Computed values

The (100) surface of Rh2AsBi (space group P21/c) (7.6 Å film) was studied in DFT (r2SCAN), where its ⟨d<sub>NN</sub>⟩ equals 2.487 Å, its distance between the top and bottom atomic planes of the slab equals 5.921 Å and its separation of the closest pair of atoms equals 2.363 Å.
The (110) surface of rutile MoO2 (space group P42/mnm) (6.9 Å film) was studied in DFT (r2SCAN), where its ⟨d<sub>NN</sub>⟩ equals 1.921 Å, its distance between the top and bottom atomic planes of the slab equals 6.903 Å and its separation of the closest pair of atoms equals 1.824 Å.
Within DFT (PBEsol), a (001) surface slab of C<sub>2</sub>Nb<sub>2</sub>V (around 11 Å in thickness, indices relative to the ordered structure's axes, outermost V exchanged for Cr) is found to have a ⟨d<sub>NN</sub>⟩ of 2.007 Å, a distance between the outermost atomic planes of 9.592 Å and a distance from a substituent to the closest unsubstituted atom of the slab of 1.860 Å.
Within DFT (r2SCAN), the (010) surface of CaY2Te3 (space group Immm) (9.2 Å film) is found to have a ⟨d<sub>NN</sub>⟩ of 3.022 Å, a distance between the top and bottom atomic planes of the slab of 6.686 Å and a separation of the closest pair of atoms of 2.891 Å.